Calculated properties

0.25 ML O(hcp)/Ru(0001)-(2×2), C atom (in CH3O3S; bonded to 3 H and S) of reacted MeSO3H (split into CH3O3S (on Ru) and H (on O)), coverage 0.99 per nm² by RPBE ΔSCF on r2SCAN+rVV10 geometries (remark: not checked against measurements; other products may be lower; the hole is probably overscreened in this small cell) -> core-level C 1s binding-energy shift (relative to C bonded to 3 H and S in gaseous MeSO3H, after adding the adsorbate-free surface's work function) -0.58 eV